Calculated properties

Task: estimate the DD-r2SCAN result for a P–N defect pair (PSi–NC) in 4H-carborundum (in its lowest form at each charge) (remark: the pair may not be bound; not checked against measurements).
Answer: relaxation volume in charge state +2 with the Fermi level at the valence band maximum -4.8 Å^3, relaxation volume at charge +2, Fermi level at the bottom of the conduction band -3.9 Å^3, ∂E^f/∂ε_biax, (001) plane, tensile ε > 0, q = +2, EF = VBM 56 meV/%, strain derivative of the defect formation energy for uniaxial stress along [100] (tensile strain positive), charge state +2, EF at the VBM, minimum over defect orientations 21 meV/% and max ∂E_form/∂ε for [100] uniaxial stress, tension positive, maximum taken over orientations, charge state q = +2, εF = VBM 23 meV/%

Q: What does HSE06//r2SCAN+rVV10 give for a rearranged form of bare monoclinic HfO2(001), after replacing 0.9 O per nm² by S (1.05 nm² cell)?
A: The valence-band maximum (VBM) of the upper half-slab on the absolute vacuum scale is -7.71 eV and the lowest empty level of the top half of the slab, measured from vacuum is -3.04 eV.

Q: What does LAK + Boltzmann transport with a constant mean free path give for Sn2Mo in No. 180 (r2SCAN structure) (remark: the same calculation in r2SCAN missed its lab check; so anisotropic that a polycrystal's value can lie far from the mean)?
A: The nH(295 K) from the magnitude of the mean Hall coefficient is 1.09 ×10²² cm⁻³ and the Hall mobility μH at 295 K per nanometer of mean free path is 1.91 cm²/(V s).

Q: What does r2SCAN-D4/SMD//B3LYP-D4 with no outer waters and a literature proton hydration energy give for the aqueous equilibrium [Al(C5H7O2)(H2O)4]²⁺ ⇌ [Al(C5H7O2)(OH)(H2O)3]⁺ + H⁺ (ligand, in any protonation state: acetylacetonate) (remark: the same calculation in ωB97M-V/SMD missed its lab check; the method's mean absolute error on like measurements is 4.0 log units)?
A: The acid dissociation exponent at 25 °C is 1.5.

Task: estimate the rev-vdW-DF2 on r2SCAN+rVV10 geometries result for one NH3 molecule in amorphous SiN:H network in which H makes up 20% of the atoms (Si44N62H26 cell) (at one cell's lowest site, centred 2.23 Å from the nearest atom of the undisturbed glass, closest contact N to H 2.13 Å) (remark: not checked against measurements; the glass is a bond-switching model; for the intact gas, which may also react with the glass).
Answer: E_sol (vs. free gas, < 0 if bound) -0.81 eV

Q: What does B2GP-PLYP-D3(BJ)//ωB97X-D3(BJ) give for the gas-phase dissociative ionization e⁻ + BCl2(dmp) → BCl(dmp) + Cl⁺ + 2 e⁻ (dmp: 3-dimethylaminopropyl) (remark: not checked against measurements)?
A: The thermochemical reaction threshold ΔE(0 K) is 17.91 eV.

Task: estimate the harmonic transition-state theory on r2SCAN+rVV10//rev-vdW-DF2 result for the surface reaction CH3N(CH3)CH2CH2NCH3_ads → CH3N(CH3)CH2CHNCH3_ads + H_ads on NiSi(111), Ni/Si termination (remark: the same calculation in rev-vdW-DF2 missed its lab check on barriers).
Answer: log10 of the forward rate coefficient in s⁻¹ at 200 °C 2.1, log10 of the forward rate coefficient in s⁻¹ at 300 °C 4.0, log10 of the forward rate coefficient in s⁻¹ at 400 °C 5.4 and log10 kb (s⁻¹ per site, unit coverages) at 300 °C -1.7

Task: estimate the HSE06 on r2SCAN geometries result for an O atom (bonded to 2 In, 1 Ga and 1 Zn; 3.64 Å from the defect) (the lower in coupling of 2 such) at interstitial H (charge -1; as a hydroxyl; nearest metals Zn at 2.5 Å, Ga at 2.8 Å, In at 2.9 Å, Zn at 3.0 Å and Ga at 3.1 Å) in InGaZnO4 (amorphous, quench rate = 270 K/ps) (remark: such values missed their lab check; a learned potential made the glass; metals trap two of the electrons, and in HSE06 such forms are almost never as stable as charge +1; includes a lasting rearrangement of the glass).
Answer: C_Q (e²qQ/h) of ¹⁷O 2.43 MHz

Q: What does r2SCAN+rVV10 give for Pt(PF3)4 adsorbed on hydroxylated α-cristobalite SiO2(101) with 4.9 single Si–OH groups per nm² (coverage 0.61 per nm², intact) (remark: this method missed its lab check)?
A: The adsorption energy E_ads (negative = exothermic) is -0.73 eV.

Task: estimate the a collision-limit estimate on ωB97M-V//PBE0-D3(BJ) result for the gas-phase reaction Sn(tfac)2 → Sn(tfac) + tfac (tfac: trifluoroacetylacetonato) (remark: not checked against measurements).
Answer: common logarithm of an upper bound on the high-pressure-limit rate constant in s⁻¹ at 200 °C -19.4, common logarithm of an upper bound on the high-pressure-limit rate constant in s⁻¹ at 300 °C -12.3 and common logarithm of an upper bound on the high-pressure-limit rate constant in s⁻¹ at 400 °C -7.2

Task: estimate the r²SCAN result for P on Ba's site in tetragonal BaTiO3 in P4mm (remark: the perfect host is probably unstable at 0 K).
Answer: Bader charge of the P atom in charge state +3 3.82 e and Bader charge of the P atom in charge state +1 2.29 e

Q: What does r²SCAN give for Mn on Al's site in α-Al2O3 in R-3c (charge -1, 5 unpaired electrons)?
A: The shortest Mn–O distance around Mn (×3) is 1.98 Å, the Mn–O stretching force constant for the 3 nearest O neighbors is 8.9 eV/Å², the manganese–oxygen separation for the 4th to 6th closest neighbouring oxygen atoms is 2.21 Å and the Mn–O stretching force constant for the 4th to 6th nearest O atoms is 2.3 eV/Å².

Q: What does HSE give for interstitial H in beta-Si3N4 in P63/m (net spin 1 μB at charge 0 and 0 μB at charge -1, in a metastable form at charge 0) (remark: one charge is never the lowest (negative U); such barriers missed their lab check, and real ones can be far lower)?
A: The classical electron trapping barrier from configuration-coordinate potential energy curves, defect charge 0 before capture is 0.75 eV, the non-radiative electron-capture barrier by Marcus theory, starting from charge state 0 is 0.77 eV and the Marcus barrier height for hole trapping at the defect with charge -1 is 0.02 eV.

Task: estimate the HISS result for a Si dangling bond (backed by three O) with added H near the interface of nitrided SiO2 on Si(110) (6.1 Å into the amorphous SiO2 from interface 1) (remark: one site in one model; a lower structure may be missing; the same calculation in HSE06 missed its lab check).
Answer: Eb(H) at constant q = 0 (vs. free H atom, Eb > 0 means bound) 4.29 eV, binding energy Eb with respect to a free H atom (EF at the Si VBM, Eb > 0 if bound) 3.70 eV, H detachment energy to a free atom (electron chemical potential at Si midgap, positive if bound) 4.29 eV and BE relative to gas-phase atomic H (EC − EF = 0 in Si, positive = favorable binding) 4.29 eV

Task: estimate the r²SCAN result for an In atom (neighbours O at 2.07, 2.07, 2.12, 2.13 and 2.37 Å; nearest metal Ga at 3.06 Å) in a-In-Ga-O (cation ratio In:Ga = 1:5) (defect-free, quenched sample 1) (remark: not checked against measurements; a learned potential made the glass).
Answer: initial-state chemical shift of the In 1s binding energy from its mean in the defect-free film 0.34 eV

Q: What does ωB97M-V//ωB97X-D3(BJ) give for gaseous CoMe2 (name: dimethylcobalt)?
A: The Co 3d character of the excess-electron orbital in the relaxed anion is 60 %, the Co 4s character of the excess-electron orbital in the relaxed anion is 34 % and the rms radius of the anion orbital holding the extra electron after geometry relaxation is 1.5 Å.